Relaxed structures from a DFT study of interstitial H near the interface of pseudomorphic Ge on Si(001)

They can include metastable forms and reference structures, such as a clean host or a free molecule. Learned potentials proposed many of the starting structures, and made any amorphous part.

A periodic cell (Ge120HSi120, charge +1), relaxed in r2SCAN:
241
Lattice="12.174 0 0 0 12.174 0 0 0 33.8162" pbc="T T T"
Ge 7.909 0.602 0.729
Ge 11.562 1.819 0.728
Ge 3.041 3.036 0.728
Ge 6.693 4.254 0.728
Ge 10.345 5.471 0.728
Ge 1.824 6.689 0.728
Ge 5.475 7.907 0.728
Ge 9.127 9.124 0.728
Ge 0.605 10.341 0.727
Ge 4.257 11.559 0.727
Ge 3.649 1.211 2.189
Ge 7.301 2.429 2.189
Ge 10.953 3.646 2.189
Ge 2.432 4.863 2.189
Ge 6.083 6.081 2.189
Ge 9.735 7.298 2.189
Ge 1.214 8.516 2.188
Ge 4.866 9.733 2.189
Ge 8.518 10.95 2.189
Ge 12.17 12.167 2.189
Ge 1.822 0.605 3.643
Ge 5.474 1.822 3.643
Ge 9.126 3.04 3.643
Ge 0.605 4.257 3.643
Ge 4.257 5.474 3.644
Ge 7.909 6.692 3.643
Ge 11.561 7.909 3.643
Ge 3.039 9.127 3.643
Ge 6.691 10.344 3.643
Ge 10.343 11.561 3.643
Ge 9.735 1.214 5.101
Ge 1.213 2.431 5.101
Ge 4.865 3.649 5.101
Ge 8.517 4.866 5.101
Ge 12.169 6.084 5.1
Ge 3.647 7.301 5.1
Ge 7.3 8.518 5.1
Ge 10.952 9.736 5.101
Ge 2.43 10.953 5.101
Ge 6.083 12.171 5.101
Ge 7.908 0.608 6.556
Ge 11.56 1.825 6.557
Ge 3.038 3.042 6.557
Ge 6.69 4.26 6.557
Ge 10.343 5.477 6.557
Ge 1.82 6.695 6.556
Ge 5.472 7.912 6.556
Ge 9.125 9.129 6.556
Ge 0.603 10.347 6.556
Ge 4.256 11.564 6.556
Ge 12.169 -0.001 8.015
Ge 3.647 1.217 8.015
Ge 7.299 2.434 8.014
Ge 10.951 3.651 8.014
Ge 2.428 4.869 8.013
Ge 6.081 6.087 8.014
Ge 9.733 7.304 8.014
Ge 1.211 8.522 8.014
Ge 4.864 9.739 8.014
Ge 8.517 10.957 8.014
Ge 1.82 0.61 9.471
Ge 5.473 1.827 9.471
Ge 9.124 3.045 9.471
Ge 0.602 4.262 9.471
Ge 4.253 5.481 9.469
Ge 7.906 6.697 9.47
Ge 11.559 7.915 9.47
Ge 3.037 9.132 9.469
Ge 6.69 10.35 9.469
Ge 10.342 11.566 9.471
Ge 6.082 0.001 10.928
Ge 9.733 1.218 10.928
Ge 1.211 2.436 10.929
Ge 4.861 3.655 10.925
Ge 8.514 4.871 10.928
Ge 12.166 6.089 10.927
Ge 3.646 7.307 10.927
Ge 7.3 8.525 10.926
Ge 10.95 9.74 10.929
Ge 2.429 10.958 10.928
Ge 7.907 0.61 12.385
Ge 11.557 1.83 12.384
Ge 3.037 3.048 12.384
Ge 6.685 4.266 12.382
Ge 10.339 5.484 12.384
Ge 1.819 6.7 12.382
Ge 5.473 7.92 12.38
Ge 9.123 9.133 12.386
Ge 0.602 10.351 12.384
Ge 4.254 11.569 12.384
Ge 12.165 0.003 13.841
Ge 3.647 1.222 13.842
Ge 7.291 2.438 13.836
Ge 10.947 3.657 13.84
Ge 2.428 4.876 13.839
Ge 6.084 6.097 13.837
Ge 9.732 7.308 13.846
Ge 1.21 8.525 13.843
Ge 4.865 9.744 13.842
Ge 8.515 10.958 13.845
Ge 1.818 0.615 15.292
Ge 5.471 1.828 15.3
Ge 9.113 3.056 15.288
Ge 0.599 4.272 15.292
Ge 4.256 5.495 15.288
Ge 7.905 6.701 15.3
Ge 11.56 7.916 15.3
Ge 3.039 9.132 15.294
Ge 6.689 10.349 15.3
Ge 10.342 11.567 15.3
Ge 9.71 1.226 16.742
Ge 1.207 2.444 16.749
Ge 4.877 3.673 16.743
Ge 6.082 0.001 16.765
Ge 8.513 4.874 16.762
Ge 12.166 6.091 16.764
Ge 3.648 7.312 16.763
Ge 7.299 8.526 16.765
Ge 10.948 9.74 16.765
Ge 2.427 10.961 16.751
Si 11.531 1.86 18.132
Si 3.038 3.087 18.131
Si 7.905 0.61 18.172
Si 6.69 4.264 18.169
Si 10.337 5.487 18.165
Si 1.82 6.707 18.164
Si 5.474 7.914 18.169
Si 9.125 9.132 18.171
Si 0.611 10.348 18.159
Si 4.249 11.557 18.16
Si 12.102 0.009 19.466
Si 3.694 1.263 19.465
Si 7.299 2.435 19.527
Si 10.938 3.664 19.523
Si 2.431 4.885 19.524
Si 6.085 6.088 19.528
Si 9.729 7.306 19.527
Si 1.199 8.524 19.53
Si 4.878 9.743 19.529
Si 8.519 10.956 19.527
Si 1.716 0.92 20.657
Si 5.48 1.823 20.9
Si 9.121 3.046 20.892
Si 0.587 4.304 20.876
Si 4.267 5.453 20.887
Si 7.91 6.69 20.893
Si 11.552 7.915 20.891
Si 3.068 9.046 20.87
Si 6.702 10.335 20.895
Si 10.335 11.572 20.902
H 2.131 11.859 21.563
Si 10.947 9.734 22.249
Si 6.092 12.159 22.247
Si 9.725 1.222 22.255
Si 1.185 2.51 22.28
Si 4.875 3.642 22.259
Si 8.518 4.867 22.257
Si 12.161 6.103 22.264
Si 3.667 7.253 22.273
Si 7.306 8.511 22.259
Si 2.536 10.639 22.491
Si 7.908 0.602 23.623
Si 11.548 1.816 23.62
Si 3.053 3.035 23.62
Si 6.698 4.251 23.622
Si 10.342 5.47 23.622
Si 1.824 6.675 23.625
Si 5.489 7.894 23.625
Si 9.129 9.123 23.623
Si 0.558 10.297 23.682
Si 4.324 11.549 23.683
Si 0.003 0.001 24.994
Si 3.643 1.211 24.995
Si 7.302 2.426 24.984
Si 10.954 3.645 24.986
Si 2.433 4.853 24.991
Si 6.09 6.071 24.99
Si 9.738 7.294 24.985
Si 1.216 8.475 25.022
Si 4.895 9.699 25.021
Si 8.522 10.949 24.982
Si 5.479 1.817 26.347
Si 9.128 3.032 26.346
Si 0.606 4.245 26.349
Si 4.262 5.466 26.347
Si 7.915 6.683 26.349
Si 10.345 11.556 26.346
Si 1.825 0.596 26.358
Si 11.553 7.887 26.366
Si 3.046 9.114 26.363
Si 6.716 10.333 26.366
Si 9.738 1.208 27.708
Si 1.215 2.425 27.713
Si 4.868 3.641 27.709
Si 8.522 4.857 27.708
Si 12.172 6.064 27.719
Si 3.654 7.286 27.716
Si 7.313 8.503 27.718
Si 10.956 9.729 27.709
Si 2.435 10.943 27.715
Si 6.086 12.164 27.709
Si 7.912 0.6 29.068
Si 11.563 1.814 29.07
Si 3.043 3.033 29.069
Si 6.695 4.25 29.067
Si 10.345 5.462 29.074
Si 1.825 6.682 29.072
Si 5.48 7.901 29.072
Si 9.134 9.119 29.075
Si 0.607 10.336 29.07
Si 4.262 11.555 29.07
Si 3.65 1.207 30.429
Si 7.303 2.425 30.427
Si 10.954 3.638 30.432
Si 2.433 4.857 30.431
Si 6.087 6.074 30.429
Si 9.741 7.292 30.431
Si 1.216 8.51 30.429
Si 4.869 9.728 30.429
Si 8.52 10.947 30.428
Si 12.172 12.163 30.429
Si 1.824 0.599 31.788
Si 5.476 1.817 31.787
Si 9.127 3.033 31.79
Si 0.606 4.25 31.79
Si 4.26 5.468 31.789
Si 7.912 6.686 31.789
Si 11.565 7.903 31.79
Si 3.041 9.121 31.788
Si 6.694 10.339 31.788
Si 10.345 11.556 31.788
Si 9.736 1.208 33.144
Si 1.215 2.425 33.144
Si 4.868 3.643 33.143
Si 8.52 4.861 33.144
Si 12.173 6.077 33.144
Si 3.65 7.296 33.142
Si 7.302 8.513 33.142
Si 10.954 9.73 33.142
Si 2.432 10.948 33.142
Si 6.084 12.166 33.142

A periodic cell (Ge120HSi120, net moment 1 μB), relaxed in r2SCAN:
241
Lattice="12.174 0 0 0 12.174 0 0 0 33.8162" pbc="T T T"
Ge 7.914 0.605 0.721
Ge 11.567 1.822 0.72
Ge 3.045 3.04 0.721
Ge 6.698 4.257 0.721
Ge 10.352 5.474 0.722
Ge 1.828 6.692 0.72
Ge 5.48 7.91 0.72
Ge 9.132 9.127 0.72
Ge 0.609 10.345 0.72
Ge 4.261 11.56 0.722
Ge 3.653 1.214 2.183
Ge 7.306 2.432 2.183
Ge 10.959 3.649 2.183
Ge 2.436 4.867 2.182
Ge 6.088 6.084 2.182
Ge 9.74 7.302 2.182
Ge 1.218 8.519 2.182
Ge 4.87 9.736 2.183
Ge 8.523 10.953 2.182
Ge 0.001 12.171 2.182
Ge 1.826 0.609 3.637
Ge 5.479 1.826 3.637
Ge 9.131 3.043 3.637
Ge 0.61 4.261 3.638
Ge 4.261 5.478 3.637
Ge 7.913 6.696 3.636
Ge 11.565 7.913 3.637
Ge 3.043 9.13 3.638
Ge 6.696 10.348 3.637
Ge 10.348 11.565 3.637
Ge 6.087 0.001 5.095
Ge 9.739 1.218 5.096
Ge 1.217 2.435 5.096
Ge 4.869 3.653 5.095
Ge 8.521 4.871 5.094
Ge -0.001 6.088 5.095
Ge 3.652 7.305 5.095
Ge 7.304 8.523 5.095
Ge 10.956 9.74 5.095
Ge 2.434 10.957 5.095
Ge 7.912 0.612 6.553
Ge 11.564 1.83 6.552
Ge 3.042 3.047 6.552
Ge 6.695 4.264 6.551
Ge 10.345 5.483 6.551
Ge 1.824 6.7 6.551
Ge 5.477 7.917 6.551
Ge 9.129 9.135 6.552
Ge 0.607 10.352 6.552
Ge 4.26 11.57 6.551
Ge 12.172 0.004 8.011
Ge 3.65 1.222 8.01
Ge 7.302 2.439 8.011
Ge 10.952 3.657 8.009
Ge 2.432 4.875 8.009
Ge 6.085 6.092 8.009
Ge 9.737 7.31 8.01
Ge 1.215 8.527 8.009
Ge 4.87 9.745 8.009
Ge 8.52 10.961 8.011
Ge 1.823 0.617 9.468
Ge 5.475 1.834 9.467
Ge 9.127 3.051 9.468
Ge 0.603 4.272 9.464
Ge 4.258 5.486 9.466
Ge 7.91 6.704 9.466
Ge 11.562 7.923 9.467
Ge 3.042 9.141 9.463
Ge 6.694 10.355 9.468
Ge 10.345 11.573 9.468
Ge 6.083 0.008 10.926
Ge 9.735 1.226 10.927
Ge 1.209 2.446 10.92
Ge 4.865 3.661 10.924
Ge 8.517 4.88 10.925
Ge 12.171 6.098 10.924
Ge 3.652 7.317 10.92
Ge 7.301 8.53 10.927
Ge 10.953 9.748 10.927
Ge 2.432 10.965 10.925
Ge 7.907 0.62 12.384
Ge 11.561 1.839 12.383
Ge 3.032 3.06 12.375
Ge 6.69 4.275 12.381
Ge 10.343 5.492 12.38
Ge 1.825 6.717 12.375
Ge 5.474 7.924 12.384
Ge 9.126 9.141 12.384
Ge 0.604 10.361 12.383
Ge 4.257 11.575 12.383
Ge 12.17 0.014 13.841
Ge 3.635 1.232 13.829
Ge 7.297 2.45 13.838
Ge 10.952 3.669 13.838
Ge 2.436 4.895 13.83
Ge 6.083 6.099 13.845
Ge 9.736 7.316 13.843
Ge 1.213 8.536 13.842
Ge 4.865 9.749 13.844
Ge 8.514 10.967 13.842
Ge 1.82 0.623 15.298
Ge 5.456 1.85 15.277
Ge 9.125 3.062 15.292
Ge 0.61 4.294 15.279
Ge 4.255 5.494 15.3
Ge 7.91 6.708 15.3
Ge 11.562 7.928 15.298
Ge 3.037 9.143 15.301
Ge 6.689 10.36 15.3
Ge 10.341 11.582 15.293
Ge 6.054 0.026 16.733
Ge 1.223 2.474 16.733
Ge 9.732 1.236 16.752
Ge 4.863 3.666 16.76
Ge 8.519 4.882 16.765
Ge 12.172 6.104 16.763
Ge 3.648 7.319 16.766
Ge 7.301 8.534 16.765
Ge 10.95 9.756 16.756
Ge 2.426 10.968 16.765
Si 7.874 0.647 18.126
Si 11.57 1.876 18.127
Si 3.039 3.054 18.164
Si 6.688 4.277 18.165
Si 10.346 5.498 18.168
Si 1.823 6.705 18.171
Si 5.475 7.925 18.169
Si 9.132 9.145 18.165
Si 0.597 10.353 18.167
Si 4.253 11.576 18.166
Si 0.032 0.063 19.458
Si 3.644 1.225 19.523
Si 7.294 2.453 19.52
Si 10.954 3.67 19.522
Si 2.434 4.875 19.526
Si 6.081 6.1 19.525
Si 9.732 7.32 19.529
Si 1.219 8.532 19.53
Si 4.869 9.75 19.526
Si 8.454 10.991 19.457
Si 10.231 11.91 20.629
Si 1.826 0.599 20.892
Si 5.471 1.836 20.884
Si 9.112 3.097 20.879
Si 0.619 4.231 20.887
Si 4.261 5.479 20.89
Si 7.903 6.718 20.887
Si 11.594 7.83 20.882
Si 3.05 9.123 20.891
Si 6.691 10.364 20.893
H 10.653 10.65 21.562
Si 6.079 0.011 22.249
Si 7.303 8.535 22.247
Si 2.438 10.944 22.247
Si 9.71 1.303 22.258
Si 1.226 2.416 22.253
Si 4.869 3.655 22.251
Si 8.51 4.903 22.253
Si 0.017 6.036 22.261
Si 3.657 7.298 22.256
Si 11.072 9.399 22.509
Si 7.91 0.602 23.608
Si 11.571 1.815 23.61
Si 3.048 3.035 23.614
Si 6.695 4.26 23.613
Si 10.348 5.466 23.617
Si 1.835 6.683 23.619
Si 5.484 7.909 23.615
Si 4.26 11.558 23.613
Si 9.097 9.073 23.679
Si 0.674 10.319 23.68
Si 3.654 1.209 24.974
Si 7.306 2.429 24.972
Si 10.956 3.638 24.975
Si 2.441 4.858 24.979
Si 6.089 6.08 24.979
Si 9.733 7.26 25.016
Si 1.253 8.49 25.017
Si 4.876 9.732 24.977
Si 8.53 10.956 24.977
Si 12.171 12.165 24.978
Si 1.829 0.6 26.336
Si 5.481 1.816 26.335
Si 9.131 3.029 26.337
Si 0.61 4.252 26.335
Si 4.266 5.468 26.34
Si 11.571 7.899 26.347
Si 6.703 10.339 26.336
Si 10.352 11.554 26.342
Si 7.905 6.663 26.365
Si 3.074 9.11 26.365
Si 9.741 1.206 27.699
Si 1.22 2.425 27.697
Si 4.875 3.64 27.698
Si 8.52 4.842 27.715
Si 0.005 6.073 27.705
Si 3.672 7.286 27.717
Si 7.309 8.511 27.701
Si 10.962 9.727 27.703
Si 2.44 10.947 27.699
Si 6.091 12.164 27.697
Si 7.915 0.598 29.059
Si 11.568 1.817 29.058
Si 3.046 3.034 29.056
Si 6.695 4.241 29.07
Si 10.351 5.465 29.063
Si 1.832 6.685 29.062
Si 5.492 7.901 29.07
Si 9.134 9.12 29.06
Si 0.614 10.34 29.058
Si 4.265 11.558 29.058
Si 3.656 1.21 30.419
Si 7.305 2.419 30.426
Si 10.96 3.641 30.421
Si 2.44 4.859 30.42
Si 6.097 6.074 30.426
Si 9.743 7.294 30.419
Si 1.222 8.514 30.418
Si 4.873 9.731 30.42
Si 8.524 10.947 30.419
Si 0.003 12.166 30.418
Si 1.829 0.603 31.778
Si 5.478 1.816 31.784
Si 9.133 3.035 31.781
Si 0.612 4.253 31.78
Si 4.265 5.471 31.781
Si 7.92 6.686 31.784
Si 11.569 7.906 31.778
Si 3.046 9.125 31.78
Si 6.698 10.341 31.78
Si 10.35 11.559 31.778
Si 9.742 1.21 33.135
Si 1.22 2.428 33.135
Si 4.873 3.646 33.136
Si 8.527 4.862 33.137
Si 0.003 6.081 33.133
Si 3.655 7.299 33.134
Si 7.307 8.515 33.134
Si 10.959 9.733 33.133
Si 2.436 10.951 33.134
Si 6.088 12.166 33.137

A periodic cell (Ge120HSi120, net moment 1 μB), relaxed in r2SCAN:
241
Lattice="12.174 0 0 0 12.174 0 0 0 33.8162" pbc="T T T"
Ge 7.912 0.612 0.714
Ge 11.564 1.829 0.714
Ge 3.042 3.046 0.714
Ge 6.695 4.263 0.714
Ge 10.346 5.481 0.714
Ge 1.825 6.698 0.714
Ge 5.477 7.915 0.713
Ge 9.13 9.133 0.714
Ge 0.607 10.351 0.714
Ge 4.26 11.567 0.714
Ge -0.001 0.002 2.178
Ge 3.651 1.219 2.178
Ge 7.304 2.437 2.178
Ge 10.955 3.655 2.177
Ge 2.434 4.871 2.178
Ge 6.086 6.089 2.177
Ge 9.738 7.307 2.178
Ge 1.217 8.524 2.177
Ge 4.868 9.741 2.177
Ge 8.521 10.959 2.177
Ge 1.826 0.609 3.633
Ge 5.478 1.827 3.633
Ge 9.13 3.044 3.633
Ge 0.608 4.261 3.632
Ge 4.26 5.479 3.632
Ge 7.912 6.697 3.632
Ge 11.565 7.914 3.632
Ge 3.043 9.131 3.633
Ge 6.695 10.349 3.632
Ge 10.347 11.566 3.633
Ge 6.086 -0.001 5.093
Ge 9.739 1.218 5.094
Ge 1.217 2.435 5.093
Ge 4.869 3.653 5.094
Ge 8.522 4.87 5.093
Ge 0.001 6.088 5.093
Ge 3.652 7.305 5.093
Ge 7.305 8.523 5.093
Ge 10.957 9.739 5.094
Ge 2.435 10.956 5.095
Ge 7.913 0.607 6.549
Ge 3.043 3.043 6.55
Ge 6.696 4.26 6.549
Ge 10.349 5.477 6.549
Ge 5.479 7.914 6.549
Ge 11.566 1.824 6.55
Ge 1.827 6.695 6.551
Ge 9.131 9.13 6.55
Ge 0.609 10.347 6.551
Ge 4.261 11.564 6.552
Ge 3.651 1.217 8.013
Ge 7.304 2.432 8.011
Ge 10.957 3.651 8.011
Ge 2.437 4.868 8.014
Ge 6.089 6.087 8.011
Ge 9.741 7.302 8.013
Ge 1.218 8.52 8.014
Ge 4.87 9.737 8.015
Ge 8.523 10.956 8.013
Ge 0.001 12.172 8.015
Ge 1.827 0.607 9.471
Ge 5.478 1.826 9.468
Ge 9.131 3.038 9.465
Ge 0.61 4.258 9.468
Ge 4.265 5.478 9.468
Ge 7.916 6.693 9.468
Ge 11.566 7.911 9.47
Ge 3.043 9.127 9.472
Ge 6.697 10.346 9.469
Ge 10.348 11.562 9.47
Ge 9.741 1.215 10.934
Ge 1.218 2.434 10.934
Ge 4.876 3.653 10.933
Ge 8.523 4.862 10.93
Ge 0.001 6.082 10.934
Ge 3.652 7.299 10.936
Ge 7.309 8.519 10.932
Ge 10.958 9.736 10.936
Ge 2.436 10.953 10.936
Ge 6.084 12.173 10.931
Ge 7.91 0.608 12.384
Ge 11.567 1.821 12.39
Ge 3.047 3.049 12.384
Ge 6.703 4.256 12.393
Ge 10.347 5.468 12.385
Ge 1.825 6.689 12.392
Ge 5.484 7.908 12.384
Ge 9.132 9.127 12.392
Ge 0.609 10.346 12.392
Ge 4.262 11.563 12.391
Ge 3.653 1.223 13.845
Ge 9.738 7.29 13.849
Ge 4.877 9.732 13.848
Ge 8.519 10.958 13.85
Ge 7.315 2.428 13.861
Ge 10.959 3.644 13.86
Ge 2.432 4.861 13.863
Ge 6.092 6.084 13.853
Ge 1.218 8.516 13.854
Ge 0.002 12.172 13.859
Ge 1.83 0.626 15.304
Ge 5.477 1.827 15.303
Ge 9.142 3.03 15.322
Ge 0.606 4.244 15.321
Ge 4.264 5.481 15.305
Ge 7.916 6.691 15.311
Ge 11.563 7.895 15.299
Ge 3.052 9.123 15.298
Ge 6.697 10.347 15.308
Ge 10.338 11.575 15.305
Ge 10.945 9.73 16.744
Ge 2.445 10.96 16.743
Ge 6.082 0.002 16.77
Ge 9.777 1.215 16.812
Ge 1.19 2.413 16.811
Ge 4.872 3.655 16.768
Ge 8.528 4.862 16.779
Ge 0.005 6.077 16.78
Ge 3.651 7.3 16.774
Ge 7.308 8.521 16.777
Si 0.621 10.307 18.103
Si 7.911 0.612 18.166
Si 3.047 3.042 18.166
Si 6.696 4.26 18.177
Si 10.357 5.459 18.181
Si 1.831 6.684 18.183
Si 5.477 7.914 18.174
Si 9.136 9.129 18.177
Si 4.257 11.563 18.174
Si 11.603 1.719 18.262
Si 3.677 1.234 19.523
Si 7.317 2.437 19.533
Si 10.976 3.615 19.524
Si 2.441 4.859 19.53
Si 6.086 6.089 19.531
Si 9.742 7.295 19.531
Si 1.212 8.523 19.511
Si 4.86 9.735 19.534
Si 8.492 10.96 19.526
Si 0.089 11.91 19.734
H 0.52 10.644 20.681
Si 1.886 0.667 20.924
Si 5.491 1.836 20.893
Si 9.137 3.061 20.89
Si 0.605 4.279 20.89
Si 4.258 5.487 20.892
Si 7.909 6.706 20.891
Si 11.559 7.937 20.883
Si 3.024 9.149 20.884
Si 6.679 10.351 20.893
Si 10.267 11.577 20.924
Si 12.168 6.109 22.242
Si 3.644 7.321 22.244
Si 6.086 0.007 22.258
Si 9.719 1.243 22.263
Si 1.226 2.472 22.262
Si 4.871 3.661 22.253
Si 8.52 4.883 22.25
Si 7.3 8.53 22.255
Si 10.935 9.755 22.251
Si 2.441 10.981 22.253
Si 7.906 0.619 23.623
Si 11.568 1.833 23.607
Si 3.05 3.062 23.624
Si 6.697 4.268 23.613
Si 10.348 5.489 23.609
Si 1.821 6.709 23.607
Si 5.471 7.921 23.608
Si 9.127 9.126 23.621
Si 0.602 10.367 23.595
Si 4.265 11.565 23.622
Si -0.001 0.006 24.971
Si 3.654 1.224 24.974
Si 7.297 2.443 24.98
Si 10.956 3.659 24.967
Si 2.435 4.887 24.976
Si 6.083 6.095 24.971
Si 9.731 7.305 24.98
Si 1.212 8.54 24.962
Si 4.877 9.745 24.98
Si 8.519 10.959 24.974
Si 1.825 0.617 26.329
Si 5.472 1.837 26.339
Si 9.13 3.051 26.33
Si 0.607 4.27 26.329
Si 4.26 5.491 26.336
Si 7.908 6.697 26.337
Si 11.564 7.921 26.327
Si 3.04 9.139 26.327
Si 6.698 10.353 26.339
Si 10.346 11.572 26.33
Si 6.085 0.007 27.695
Si 9.737 1.224 27.691
Si 1.216 2.443 27.69
Si 4.865 3.662 27.696
Si 8.518 4.872 27.695
Si 12.172 6.096 27.69
Si 3.65 7.316 27.693
Si 7.305 8.526 27.697
Si 10.955 9.746 27.69
Si 2.433 10.965 27.69
Si 11.564 1.832 29.05
Si 0.608 10.354 29.049
Si 7.912 0.615 29.052
Si 3.039 3.051 29.053
Si 6.693 4.266 29.055
Si 10.346 5.485 29.051
Si 1.824 6.702 29.051
Si 5.477 7.921 29.054
Si 9.132 9.135 29.053
Si 4.258 11.571 29.052
Si 12.172 0.005 30.41
Si 3.649 1.223 30.412
Si 7.302 2.439 30.414
Si 10.955 3.658 30.41
Si 2.432 4.876 30.413
Si 6.085 6.093 30.413
Si 9.739 7.309 30.413
Si 1.216 8.528 30.411
Si 4.868 9.746 30.413
Si 8.521 10.962 30.411
Si 1.824 0.613 31.772
Si 5.476 1.83 31.773
Si 9.129 3.048 31.772
Si 0.606 4.266 31.773
Si 4.259 5.482 31.773
Si 7.912 6.701 31.773
Si 11.565 7.917 31.773
Si 3.042 9.135 31.773
Si 6.695 10.353 31.773
Si 10.347 11.57 31.771
Si 6.085 0.004 33.128
Si 9.738 1.221 33.127
Si 1.216 2.438 33.127
Si 4.868 3.656 33.128
Si 8.52 4.873 33.127
Si 12.172 6.091 33.129
Si 3.65 7.308 33.127
Si 7.303 8.526 33.128
Si 10.955 9.743 33.127
Si 2.433 10.961 33.128
